Compound; Space group; System; Theory; Remark; Result
CaZn2TiTaN5; Cc; -; HSE06; -; net magnetization 0.00 μB per atom
MgWOF5; P4; -; r2SCAN+U; the magnetic order is undecided; "site magnetic moment (max.) 0.38 Bohr magnetons; saturation magnetization 0.10 T; energy of the lowest non-ferromagnetic order relative to the ferromagnetic state 0.0 meV per magnetic atom"
ordered CdTe0.75Se0.25 (100); Pmm2; -; r2SCAN+rVV10; -; E_surf 0.39 J m⁻²
Cs4ZnSnBi2Te2; Pccm; temperature: 300; Boltzmann equation in r2SCAN; -; "directionally averaged lattice contribution to the thermal conductivity at 300 K (DFT, r2SCAN) 0.40 W/(m·K); minimum over directions of the lattice thermal conductivity κl at 300 K from r2SCAN Boltzmann transport 0.22 W/(m·K); κL anisotropy (max/min) at 300 K from the r²SCAN phonon BTE 2.98; r2SCAN BTE mode-averaged phonon linewidth normalized by frequency at 300 K 4.92 %; fractional contribution of intermode tunnelling to κph at T = 300 K from the phonon Boltzmann equation in r2SCAN 17.38 %"
Zr4O5N2; C2/c; -; r2SCAN; -; E_f -3.08 eV atom⁻¹
La4Bi2Sb (112); I-42d; -; PBEsol; -; E_surf 0.91 J m⁻²
lithium vanadium disulfide (LiVS2); P63/mmc; -; r2SCAN+rVV10 with independent particles and HSE06's gap, where absorption reaches 1 per μm; by direct transitions alone, 0.02 eV above the indirect gap; photon energy at which the absorption coefficient reaches 1 μm⁻¹ 1.48 eV
NaHg8; P6/mmm; -; r2SCAN; -; "density ρ 11.68 g/cm^3; energy above the convex hull of competing phases 27 meV atom⁻¹; E_coh per atom 0.61 eV atom⁻¹; electronic density of states at the Fermi level N(EF) 0.31 per eV per atom"
HgBe3Te4 (102); I-42m; -; r2SCAN+rVV10; -; E_vac − E_VBM 5.50 eV
Tl2LaSbS4; C2; -; HSE06; -; computed VBM–CBM gap 1.67 eV
AgHg2AlTe4; I-42m; temperature: 300, bands: hse06, carriers: holes, doping: 19; r2SCAN's bands fitted to HSE06's (with spin-orbit coupling); -; E_CBM − E_VBM of the bands used (HSE06+SOC) 0.74 eV
Zn3WN4; Pmn21; -; Boltzmann equation in r2SCAN; -; "fractional contribution of intermode tunnelling to κph at T = 300 K from the phonon Boltzmann equation in r2SCAN 0.48 %; κL anisotropy (max/min) at 300 K from the r²SCAN phonon BTE 1.25; r2SCAN phonon thermal conductivity κph in the direction of poorest heat conduction at 300 K 33.2 W/(m·K); r2SCAN BTE mode-averaged phonon linewidth normalized by frequency at 300 K 0.57 %; direction-averaged lattice contribution to the thermal conductivity at 300 K from Boltzmann transport theory at the r2SCAN level 37.12 W/(m·K)"